First-principles data

| formula | symmetry | case | theory | result |
|---|---|---|---|---|
| Ba2AuN(11-20) slab | R-3m | 6.0 Å thick film | HSE06 | mean NN distance 2.746 angstrom; slab thickness between the outermost nuclei 4.898 angstrom; shortest nearest-neighbor distance 2.386 angstrom |
| CoVO4(100) slab | C2/m | 16.6 Å thick film | PET-OMat-S (machine-learned potential) | γ_surf 0.71 J/m^2 |